Calculated properties

DFT (PBEsol) run on In3P2Sb [P3m1, No. 156] finished: lattice parameter a = 4.302 Å, c-axis lattice parameter = 10.60 Å, mass density = 5.164 g cm⁻³, mean nearest-neighbour distance = 2.587 Å, minimum atomic pair distance r_min = 2.537 Å
DFT (PBEsol) run on NbTiCN [P3m1, No. 156] finished: density of states within about 0.2 eV of the Fermi energy = 0.733 states/eV per atom, ⟨v_F⟩ = 2.474 10⁵ m/s
r2SCAN+rVV10 run on Mo3S4SeTe [Cm, No. 8], P-on-S substitution (site 1 of 4), 1/20 substitution finished: substitutional energy = 1.72 eV
DFT (PBE) run on BiPb (110) [P4/mmm, No. 123], film thickness 15.0 Å finished: work function φ = 3.91 eV